Calculated properties

crystal & case & theory & remark & result \\
\hline
O-deficient site (V_O) with added N close to the a-HfO2/a-SiO2 interface & 5.5 Å into the amorphous HfO2 from interface 1 & TASK & one site in one model; a metastable level in HSE06; includes a wider rearrangement of the stack; the same calculation in HSE06 missed its lab check & (+2/+1) charge transition level above the VBM of amorphous HfO2 1.57 eV \\
oxygen vacancy near the a-HfO2/a-Al2O3 interface & 0.9 Å into the amorphous HfO2 from interface 1, at a site bonded to 1 Al + 2 Hf & HSE06 & one site in one model; a metastable level; the defect moves or rebonds away from this site; a nearby site is lower; a lower state of another sort isn't counted; not converged with the cell's size; a lower structure may be missing; this method missed its lab check & (+2/+1) charge transition level above the VBM of amorphous HfO2 4.93 eV; Ec − E(+2/+1), amorphous HfO2 0.62 eV; (+2/+1) charge transition level above the VBM of amorphous Al2O3 5.09 eV; Ec − E(+2/+1), amorphous Al2O3 0.35 eV \\